Simulation summary

According to DFT-PBEsol, Be2Zn3STe4 (R3m) has an elastic Debye temperature θ$_D$ of 245.5 K.